r²SCAN+rVV10 predicts that TlScS2 (R-3m) has an energy of formation of -1.60 eV/atom.
r²SCAN+rVV10 predicts that CsK2SnBS5 (P-1) has an energy of formation of -1.06 eV/atom.
HSE06 predicts that Cu2GaAlO4 (copper gallium aluminum oxide) (#15) has an energy of formation of -1.80 eV/atom.
r2SCAN gives BLi2O4Pr (#121) an energy of formation of -2.76 eV/atom.
r2SCAN gives the Cs-Sc-Ru-Sn compound CsSc3Ru2Sn (#139) an energy of formation of -0.50 eV/atom.
r2SCAN gives B6N6Zn (#8) an energy of formation of -1.18 eV/atom.
r²SCAN+rVV10 gives Na2LiSn3N3 (sodium lithium tin nitride) (#36) an energy of formation of -0.25 eV/atom.
r2SCAN predicts that ZrAl2Ge (zirconium aluminum germanide) (#139) has an energy of formation of -0.47 eV/atom.
PBEsol predicts that NaPt8 (P-3m1) has an energy of formation of -0.04 eV/atom.
r2SCAN predicts that O3PoSr (#19) has an energy of formation of -1.98 eV/atom.
r2SCAN gives Pd9Ti12Se8S16 (R-3m) an energy of formation of -1.12 eV/atom.
r2SCAN gives InGaN2 (indium gallium nitride) (#113) an energy of formation of -0.33 eV/atom.